Calculated properties

gas-phase dissociative ionization e⁻ + PH(OMe) → P(OMe) + H⁺ + 2 e⁻ by ωB97M-V//ωB97X-D3(BJ) (remark: not checked against measurements) → thermochemical threshold energy at 0 K 16.61 eV
the gas-phase dissociative ionization e⁻ + HfF3(NMe2) → HfF2(NMe2) + F⁺ + 2 e⁻ by ωB97M-V//ωB97X-D3(BJ) (remark: not checked against measurements) → thermochemical threshold energy at 0 K 24.33 eV
SrCl⁺ + Cl + 2e⁻ channel in electron ionization of gaseous SrCl2 by r²SCAN-D4//ωB97X-D3(BJ) (remark: not checked against measurements) → thermochemical threshold energy at 0 K 10.40 eV
the gas-phase dissociative ionization e⁻ + SiFBr2 → SiBr2⁺ + F + 2 e⁻ by B2GP-PLYP-D3(BJ)//ωB97X-D3(BJ) (remark: not checked against measurements) → thermochemical threshold energy at 0 K 13.79 eV
gas-phase dissociative ionization e⁻ + PMe2 → PMe + CH3⁺ + 2 e⁻ by r²SCAN-D4//ωB97X-D3(BJ) (remark: not checked against measurements) → thermochemical threshold energy at 0 K 12.87 eV
the gas-phase dissociative electron attachment e⁻ + MoO2(OiPr) → MoO(OiPr)⁻ + O by B2GP-PLYP-D3(BJ)//ωB97X-D3(BJ) (remark: not checked against measurements) → thermochemical threshold energy at 0 K 5.66 eV
the gas-phase dissociative electron attachment e⁻ + MgHEt → MgEt⁻ + H by B2GP-PLYP-D3(BJ)//ωB97X-D3(BJ) (remark: not checked against measurements) → thermochemical threshold energy at 0 K 2.04 eV
SbF⁺ + H + 2e⁻ channel in electron ionization of gaseous SbHF by ωB97M-V//ωB97X-D3(BJ) (remark: not checked against measurements) → thermochemical threshold energy at 0 K 11.13 eV
CO⁺ + Ru(N2) + 2e⁻ fragmentation channel of gas-phase Ru(CO)(N2) under electron impact by ωB97M-V//ωB97X-D3(BJ) (remark: not checked against measurements) → thermochemical threshold energy at 0 K 16.30 eV
the gas-phase ion-pair formation e⁻ + SiHBr → SiBr⁺ + H⁻ + e⁻ by ωB97M-V//ωB97X-D3(BJ) (remark: not checked against measurements) → thermochemical threshold energy at 0 K 9.46 eV
gas-phase dissociative ionization e⁻ + GaH2Me → GaHMe⁺ + H + 2 e⁻ by B2GP-PLYP-D3(BJ)//ωB97X-D3(BJ) (remark: not checked against measurements) → thermochemical threshold energy at 0 K 9.73 eV
the gas-phase dissociative ionization e⁻ + SO2Cl → SO2 + Cl⁺ + 2 e⁻ by r²SCAN-D4//ωB97X-D3(BJ) (remark: not checked against measurements) → thermochemical threshold energy at 0 K 13.91 eV